Within r2SCAN+rVV10, tetragonal BaTiSe2S [No. 123] is found to have a n(S 3p) per atom summed over filled states of 4.8 and a S 3p-band center vs. EF (occupied states) of -2.90 eV.